Calculated properties

| Crystal | Space group | System | Theory | Remark | Result |
|---|---|---|---|---|---|
| indium arsenide | F-43m, No. 216 | hydrostatic tensile loading | RPBE | - | stress under hydrostatic tension at 12% mean linear strain 6.33 GPa; stress under hydrostatic tension at 14% mean linear strain 6.39 GPa; stress under hydrostatic tension at 16% mean linear strain 6.33 GPa; stress under hydrostatic tension at 18% mean linear strain 6.17 GPa |
| ruthenium | Fm-3m, No. 225 | hydrostatic tensile loading | r²SCAN | run without spin, though a magnetic state lies lower at the highest stress | stress under hydrostatic tension at 0.8% mean linear strain 7.47 GPa; stress under hydrostatic tension at 2% mean linear strain 17.0 GPa |